compound; space group; case; functional; remark; result
CaYAgCu; F-43m, No. 216; Pb_Ag, 1 in every 8 substituted; HSE06; -; density of electronic states g(E) within roughly 0.4 eV on either side of the Fermi level 0.584 states/eV per atom
(111)-oriented WIr₃ surface; Pm-3m, No. 221; 8.9 Å thick film; r²SCAN; -; work function Φ 5.4 eV
(10-10)-oriented AlTiSiN surface; P6₃mc, No. 186; 9.8 Å thick film; LDA; doubtful: it includes the strain energy of another functional's geometry; surface energy γ 1.5 J/m²
Pb₃SSeTe; C2/m, No. 12; -; r²SCAN; -; average volume per atom 30 Å3/atom
ZrSnO₄; Pmma, No. 51; -; MACE-MPA-0 (machine-learned potential); -; E_f -2.6 eV atom⁻¹
TlGaO2; Ima2; neutral Tl vacancy, 32-atom cell, from the pure elements; HSE06; doubtful: it includes the strain energy of another functional's geometry; formation energy E_f 1.8 eV
hexagonal perovskite NaBa₃Ru₂O₉; -; Ir_Ru, 1 in every 4 substituted; r2SCAN+rVV10; "not the ground state; doubtful"; "cell spin magnetic moment 5 μ_B; largest on-site spin moment 1.495 μ_B"
Li2O; P42/mnm; (001) surface, 13.8 Å film; HISS; -; ionization potential (IP) 6.4 eV
Ba2Ti2PN3; Imma; -; PBEsol; -; density of electronic states g(E) within roughly 0.4 eV on either side of the Fermi level 0.108 states/eV per atom
Ba₃HfTi₂O₉; Amm2, No. 38; N_O (next to 2 Ti), 11.1% N substitution; PBEsol; -; "cell spin magnetic moment 1 μ_B; largest on-site spin moment 0.515 μ_B"
(010)-oriented Au₅Ag surface; Cmmm, No. 65; 12.4 Å thick film; HSE06; doubtful; work function Φ 4.9 eV
(11-20)-oriented TiCoAl₂ surface; R3m, No. 160; 7.1 Å thick film; r²SCAN; -; surface energy γ 1.4 J/m²
InGa₅As₃Sb₃; Pmm2, No. 25; As_Sb[0] (site 1 of 3), cell size N_atoms = 24; B3LYP; -; "calculated largest energy gap near the Fermi level 0.499 eV; calculated energy of the lowest unoccupied state relative to the highest occupied state 0.499 eV"
P-Ti₃AlC; -; Br_C, 14.3% Br substitution; HSE06; -; density of electronic states g(E) within roughly 0.4 eV on either side of the Fermi level 0.537 states/eV per atom
HfAu₂Al; Fm-3m, No. 225; -; PBEsol; -; density of electronic states g(E) within roughly 0.4 eV on either side of the Fermi level 0.298 states/eV per atom
(110)-oriented Zr₂VN₂ surface; C2/m, No. 12; 12.3 Å thick film; r2SCAN+SOC; -; work function Φ 2.9 eV
TiWNiCu; P4mm, No. 99; -; WC; doubtful: the average over energy may be far from the value at the Fermi level itself, and can even change the other way; density of electronic states g(E) within roughly 0.4 eV on either side of the Fermi level 0.929 states/eV per atom
PtNiO₂; -; thin film exposing the (11-20) face, ~7 Å thick, indexed on the ordered crystal's axes; r²SCAN; "not the ground state; doubtful"; spin polarisation of the electronic states near the Fermi level 67.28 %
MgTi4SnC2; P-6m2; -; optB88-vdW; -; density of electronic states g(E) within roughly 0.4 eV on either side of the Fermi level 0.610 states/eV per atom
ordered SnS₁.₂Se₀.₈; P3m1, No. 156; V_S[0] (site 2 of 6), 45-atom supercell, referenced to the pure elements; r2SCAN+D3(BJ); -; formation energy E_f 1.8 eV
TaFeAs; P-62m, No. 189; -; r²SCAN; doubtful: it relaxed to a cell whose proportions differ from the given one's by over 8%; average volume per atom 14 Å3/atom
Sr4Cu3Ga; Pmm2; Sn substituting for Cu (site 2 of 3), 1 in 12; PBEsol; -; density of electronic states g(E) within roughly 0.4 eV on either side of the Fermi level 0.647 states/eV per atom
(11-20)-oriented BaAgSi surface; P6₃/mmc, No. 194; 6.6 Å thick film; r2SCAN+SOC; -; density of electronic states g(E) within roughly 0.2 eV on either side of the Fermi level 0.734 states/eV per atom
CdZn₆Te₇; R3m, No. 160; V_Zn[0] (site 1 of 6), cell size N_atoms = 42; r²SCAN; doubtful; calculated largest energy gap near the Fermi level 1.282 eV